First-principles data

CdLi2K3F9 [P-3m1, #164] by r2SCAN -> site moments (Cd) 0.29 μB
IrNi15Fe4 [P4/mmm, #123] by r2SCAN -> site moments (Ir) 0.77 μB
Ni3TiCa2As4 [P-4m2, #115] by r2SCAN -> site moments (Ti) 0.26 μB
Na3RhF7 [Cm] by r2SCAN -> site moments (Rh) 0.56 μB
UCuKS3 [Cmcm, #63] by r2SCAN -> site moments (Cu) -0.05 μB, site moments (U) 1.94 μB
C20H12CuN2O4 [C2/c, #15] by r2SCAN+rVV10 -> site moments (N) 0.06 μB, site moments (Cu) 0.64 μB
C10H12CoN2O8S2 [C2/c, #15] by r2SCAN+rVV10 -> site moments (Co) 2.58 μB
AlNi14As [P4/mmm, #123] by r2SCAN -> site moments (Al) -0.04 μB
FePdSe4 [C2/m] by r2SCAN+rVV10 -> site moments (Fe) 2.56 μB
PaK2F6 [P42/mnm, #136] by r2SCAN -> site moments (Pa) 0.79 μB
HfPu2NiS5 [Cmc21, #36] by r2SCAN -> site moments (Ni) -0.32 μB, site moments (Hf) 0.04 μB
Pt9MnSb2 [P4/mmm, #123] by r2SCAN -> site moments (Mn) 4.23 μB
Pt12CrV3 [P4/mmm, #123] by r2SCAN -> site moments (Cr) 3.29 μB
NiRh2O6 [P-31m] by r2SCAN+U -> site moments (Ni) -1.56 μB, site moments (Rh) 0.71 μB, site moments (O) 0.29 μB
YbRbF3 [Pm-3m, #221] by r2SCAN -> site moments (Yb) 0.11 μB
MoMn2NaF8 [Cmmm, #65] by r2SCAN+U -> site moments (Mn) 4.23 μB, site moments (Mo) -1.74 μB
Fe2GdB2 [I4/mmm, #139] by r2SCAN -> site moments (Gd) 7.12 μB, site moments (Fe) -1.71 μB, site moments (B) 0.12 μB
ZnFe4Hf [F-43m, #216] by r2SCAN -> site moments (Hf) -0.51 μB, site moments (Fe) 2.49 μB, site moments (Zn) -0.11 μB
Tl3AgU2Se6 [C2/m] by r2SCAN+rVV10 -> site moments (U) 2.03 μB
AlMnMgS4 [Imma, #74] by r2SCAN -> site moments (Mn) 3.79 μB
Ir2EuGe2 [I4/mmm, #139] by r2SCAN -> site moments (Eu) 6.76 μB
Cr4FeCdS8 [F-43m, #216] by r2SCAN -> site moments (Fe) -3.30 μB, site moments (Cr) 2.75 μB
Na3CrNp2S6 [C2/m] by r2SCAN -> site moments (Cr) 3.06 μB, site moments (Np) 3.58 μB
RhO [P42/mmc, #131] by r2SCAN -> site moments (Rh) 0.12 μB
MnCmOTe2 [C2/m, #12] by r2SCAN -> site moments (O) 0.04 μB
Bi2Sc2Ba2S [I4/mmm, #139] by r2SCAN+rVV10 -> site moments (Ba) 0.06 μB, site moments (Sc) 0.22 μB
C12H16N6NiO2S2 [P-1, #2] by r2SCAN+rVV10 -> site moments (Ni) 1.66 μB
Tc2MnRbO8 [P-3, #147] by r2SCAN -> site moments (Mn) 3.88 μB, site moments (Tc) -0.11 μB
LiPuZrSe4 [Imma] by r2SCAN+rVV10 -> site moments (Pu) 4.76 μB, site moments (Zr) 0.05 μB
C24H16CuF6O4 [P-1, #2] by r2SCAN+rVV10 -> site moments (Cu) 0.66 μB
Co2NaF6 [C2/m, #12] by r2SCAN+U -> site moments (Co) 2.92 μB
C18H20CoN4O6 [P-1] by r2SCAN+rVV10 -> site moments (Co) 2.59 μB